Calculated properties

At the ωB97M-V//ωB97X-D3(BJ) level, gaseous AlCl2(Me-amd) (name: dichloro(N,N'-dimethylacetamidinato)aluminium) shows a N(2p) character of the hole left by vertical ionisation of 85 %, a H(1s) character of the hole left by vertical ionisation of 10 % and a r_rms of the orbital vacated on vertical ionisation of 1.8 angstrom.